Calculated properties

When initially bare (110)-oriented rutile TiO2 after a surface uptake of 5.2 × 10¹⁴ HF/cm² (1.15 nm² supercell) is calculated with r2SCAN+rVV10 (remark: a rebuilt layer, which a real surface needn't reach; sensitive to the slab's thickness), the mean Bader charge (added F bonded to 2 Ti) is -0.72 e and the mean F-Ti bond length (added F bonded to 2 Ti) is 1.988 Å.
When the hydroxylated (111) surface of bixbyite In2O3 with 3.4 bridging OH groups per nm², following adsorption of 4.5 HF per nm² (1.78 nm² supercell) is calculated with r2SCAN+rVV10 (remark: a rebuilt layer, which a real surface needn't reach), the mean Bader charge (added H bonded to 1 O) is 0.63 e and the mean H-O bond length (added H bonded to 1 O) is 0.979 Å.
We ran r2SCAN+rVV10 on an a-HfO2 surface after ligand exchange of 1.7 OH/nm² by Br, starting from 6.7 OH/nm² (1.20 nm² supercell) (remark: a rebuilt layer, which a real surface needn't reach; one patch of a glass that a learned potential made) and found that its mean Bader charge (added Br bonded to 1 Hf) is -0.71 e and its mean Br-Hf bond length (added Br bonded to 1 Hf) is 2.673 Å.
We ran r2SCAN+rVV10 on rearranged fluorinated β-Ga2O3(010) (terminal F and μ-F) + 4.4 adsorbed HF/nm² (1.37 nm² supercell) (remark: a rebuilt layer, which a real surface needn't reach) and found that its mean Bader charge (added F bonded to 1 Ga and 1 H) is -0.75 e, its mean F-Ga bond length (added F bonded to 1 Ga and 1 H) is 2.008 Å and its mean F-H bond length (added F bonded to 1 Ga and 1 H) is 1.023 Å.
When H adsorbed on clean Ni(110), coverage 17.7 nm⁻² (0.68 nm² supercell) is calculated with r2SCAN+rVV10 (remark: its electronic state is in doubt), the mean Bader charge (added H bonded to 3 Ni) is -0.25 e and the mean H-Ni bond length (added H bonded to 3 Ni) is 1.676 Å.
When the initially bare (0001) surface of α-Al2O3 after O → 2 F exchange at 0.7 O sites per nm² (1.37 nm² supercell) is calculated with r2SCAN+rVV10, the mean Bader charge (added F bonded to 1 Al) is -0.89 e and the mean F-Al bond length (added F bonded to 1 Al) is 1.650 Å.
We ran r2SCAN+rVV10 on the surface formed by adsorbing HF on bare InP(110) at an areal density of 0.7 nm⁻² (1.47 nm² supercell) and found that its mean Bader charge (added H bonded to 1 P) is -0.48 e and its mean H-P bond length (added H bonded to 1 P) is 1.416 Å.
When HBr-covered Ge(100), 0.8 molecules/nm² adsorbed on the clean p(2×2) buckled-dimer reconstruction (1.28 nm² supercell) is calculated with r2SCAN+rVV10, the mean Bader charge (added H bonded to 1 Ge) is -0.29 e and the mean H-Ge bond length (added H bonded to 1 Ge) is 1.535 Å.
When Cl adsorbed on clean Cu(111), coverage 9.1 nm⁻² (0.66 nm² supercell) is calculated with r2SCAN+rVV10, the mean Bader charge (added Cl bonded to 3 Cu, in an fcc hollow) is -0.50 e and the mean Cl-Cu bond length (added Cl bonded to 3 Cu, in an fcc hollow) is 2.368 Å.
We ran r2SCAN+rVV10 on the surface formed by adsorbing HF on bare MgO(100) at an areal density of 2.8 nm⁻² (1.41 nm² supercell) (remark: a rebuilt layer, which a real surface needn't reach) and found that its mean Bader charge (added F bonded to 2 Mg) is -0.91 e and its mean F-Mg bond length (added F bonded to 2 Mg) is 1.916 Å.
When O adsorbed on clean Pt(111), coverage 5.0 nm⁻² (0.80 nm² supercell) is calculated with r2SCAN+rVV10 (remark: r2SCAN+rVV10's magnetism here may be an artefact), the mean Bader charge (added O bonded to 3 Pt, in an fcc hollow) is -0.73 e and the mean O-Pt bond length (added O bonded to 3 Pt, in an fcc hollow) is 2.021 Å.
When the surface formed by adsorbing HF on bare GaN(10-10) at an areal density of 2.0 nm⁻² (0.99 nm² supercell) is calculated with r2SCAN+rVV10, the mean Bader charge (added H bonded to 1 N) is 0.42 e and the mean H-N bond length (added H bonded to 1 N) is 1.024 Å.
When monolayer MoS2 with 2.9 S per nm² replaced by F (1.40 nm² supercell) is calculated with r2SCAN+rVV10, the mean Bader charge (added F bonded to 2 Mo) is -0.72 e and the mean F-Mo bond length (added F bonded to 2 Mo) is 2.144 Å.
We ran r2SCAN+rVV10 on amorphous InGaZnO4 with 7.7 HF nm⁻² adsorbed on the clean surface (1.16 nm² supercell) (remark: a rebuilt layer, which a real surface needn't reach; one patch of a glass that a learned potential made) and found that its mean Bader charge (added F bonded to 1 Ga and 1 Zn) is -0.76 e, its mean F-Zn bond length (added F bonded to 1 Ga and 1 Zn) is 2.089 Å and its mean F-Ga bond length (added F bonded to 1 Ga and 1 Zn) is 1.858 Å.
We ran r2SCAN+rVV10 on Si0.5Ge0.5(100)-(2×1), with one Cl on each dimer atom, after adsorbing 1.6 O per nm² (1.23 nm² cell) (remark: a rebuilt layer, which a real surface needn't reach; one random arrangement of the alloy) and found that its mean Bader charge (added O bonded to 1 Ge and 1 Si) is -1.50 e, its mean O-Si bond length (added O bonded to 1 Ge and 1 Si) is 1.607 Å and its mean O-Ge bond length (added O bonded to 1 Ge and 1 Si) is 1.788 Å.
When initially bare m-ZrO2(-111) at an oxygen replacement density of 1.5 nm⁻², with 2 Cl taking the place of each O (1.33 nm² supercell) is calculated with r2SCAN+rVV10, the mean Bader charge (added Cl bonded to 2 Zr) is -0.70 e and the mean Cl-Zr bond length (added Cl bonded to 2 Zr) is 2.686 Å.
We ran r2SCAN+rVV10 on Si(100)-(2×1):H (one H on each dimer atom) after adsorbing 5.1 HCl per nm² (1.18 nm² supercell) (remark: a rebuilt layer, which a real surface needn't reach) and found that its mean Bader charge (added H bonded to 1 Si) is -0.67 e and its mean H-Si bond length (added H bonded to 1 Si) is 1.490 Å.
When O adsorbed on clean W(110), coverage 10.6 nm⁻² (0.85 nm² supercell) is calculated with r2SCAN+rVV10, the mean Bader charge (added O bonded to 3 W) is -1.11 e and the mean O-W bond length (added O bonded to 3 W) is 2.050 Å.
We ran r2SCAN+rVV10 on Cl adsorbed on clean Pd(110), coverage 9.3 nm⁻² (0.86 nm² supercell) (remark: a rebuilt layer, which a real surface needn't reach; its electronic state is in doubt; r2SCAN+rVV10's magnetism here may be an artefact) and found that its mean Bader charge (added Cl bonded to 2 Pd) is -0.38 e and its mean Cl-Pd bond length (added Cl bonded to 2 Pd) is 2.375 Å.
When α-cristobalite SiO2(101) with 4.9 single silanols per nm², after replacing 1.2 OH per nm² by Cl (1.63 nm² cell) is calculated with r2SCAN+rVV10, the mean Bader charge (added Cl bonded to 1 Si) is -0.79 e and the mean Cl-Si bond length (added Cl bonded to 1 Si) is 2.033 Å.
We ran r2SCAN+rVV10 on hydroxylated wz-ZnO(0001) with a bridging OH density of 5.6 nm⁻², after HCl adsorption to 1.8 nm⁻² (1.08 nm² supercell) (remark: a rebuilt layer, which a real surface needn't reach; the polar slab has an unscreened field) and found that its mean Bader charge (added Cl bonded to 1 Zn) is -0.71 e and its mean Cl-Zn bond length (added Cl bonded to 1 Zn) is 2.292 Å.
We ran r2SCAN+rVV10 on AlN(10-10), with one NH2 on each top Al and one H on each top N, after adsorbing 8.6 HF per nm² (0.93 nm² supercell) (remark: a rebuilt layer, which a real surface needn't reach) and found that its mean Bader charge (added F bonded to 1 Al) is -0.89 e and its mean F-Al bond length (added F bonded to 1 Al) is 1.739 Å.
We ran r2SCAN+rVV10 on O adsorbed on clean Rh(100), coverage 27.9 nm⁻² (1.15 nm² supercell) (remark: a rebuilt layer, which a real surface needn't reach; its electronic state is in doubt) and found that its mean Bader charge (added O bonded to 3 Rh) is -0.76 e and its mean O-Rh bond length (added O bonded to 3 Rh) is 1.979 Å.
We ran r2SCAN+rVV10 on the β-Si3N4 (10-10) facet taken from the bare state to a loading of 0.8 adsorbed HCl per nm² (1.32 nm² supercell) (remark: a rebuilt layer, which a real surface needn't reach) and found that its mean Bader charge (added H bonded to 1 N) is 0.45 e and its mean H-N bond length (added H bonded to 1 N) is 1.017 Å.
When initially clean NiSi(010) (Pnma setting, b the shortest axis) after adsorption of 14.2 H/nm² (1.13 nm² supercell) is calculated with r2SCAN+rVV10 (remark: a rebuilt layer, which a real surface needn't reach; the starting surface has a lower form), the mean Bader charge (added H bonded to 1 Si) is -0.67 e and the mean H-Si bond length (added H bonded to 1 Si) is 1.486 Å.
We ran r2SCAN+rVV10 on initially bare Ru(0001), after adsorbing 15.9 S per nm² (0.76 nm² cell) (remark: a rebuilt layer, which a real surface needn't reach) and found that its mean Bader charge (added S bonded to 3 Ru) is -0.41 e and its mean S-Ru bond length (added S bonded to 3 Ru) is 2.285 Å.
We ran r2SCAN+rVV10 on I adsorbed on clean Al(110), coverage 2.2 nm⁻² (0.90 nm² supercell) and found that its mean Bader charge (added I bonded to 2 Al) is -0.75 e and its mean I-Al bond length (added I bonded to 2 Al) is 2.786 Å.
We ran r2SCAN+rVV10 on surface-fluorinated rutile-type SnO2(110) with initial F densities of 4.7 nm⁻² (terminal) and 4.7 nm⁻² (bridging), after HF adsorption to 1.6 nm⁻² (1.29 nm² supercell) (remark: sensitive to the slab's thickness) and found that its mean Bader charge (added H bonded to 1 F) is 0.75 e and its mean H-F bond length (added H bonded to 1 F) is 0.940 Å.